DFT results

* Ti diffusion in bulk fcc Ir: r²SCAN (remark: this method missed its lab check) energy of substitutional Ti relative to the lowest-energy Ti configuration there 0.00 eV, relative energy of the substitutional Ti–vacancy pair on Ir sites, referenced to the most stable Ti state there 1.58 eV
* Ti diffusing along the Cu(111)/TiN(111) CSL interface (N termination), commensurate 4:3 interface supercell, rotated 30°, TiN strained -2.4%/-2.4%: PBEsol (remark: the same calculation in r2SCAN missed its lab check; an idealized interface) energy of substitutional Ti relative to the lowest-energy Ti configuration there 0.00 eV, relative energy of the substitutional Ti–vacancy pair on Cu sites, referenced to the most stable Ti state there 0.20 eV
* interface diffusion of Ti along the Ir(111)‖3C-SiC(111) coincidence interface (Si-terminated 3C-SiC), commensurate 4:3 interface supercell, rotated 30°, SiC strained 1.9%/1.9%: r²SCAN (remark: this method missed its lab check; an idealized interface) energy of substitutional Ti relative to the lowest-energy Ti configuration there 0.00 eV, relative energy of the substitutional Ti–vacancy pair on Ir sites, referenced to the most stable Ti state there 1.06 eV
* intergranular diffusion of Ti along the Σ13 (431)[$\bar{1}$11] symmetric tilt grain boundary of bcc Mo: RPBE (remark: the same calculation in r2SCAN missed its lab check) energy of substitutional Ti relative to the lowest-energy Ti configuration there 0.00 eV, relative energy of the substitutional Ti–vacancy pair on Mo sites, referenced to the most stable Ti state there 1.53 eV, Ti interstitial(cy) energy relative to the Ti ground-state configuration there 2.11 eV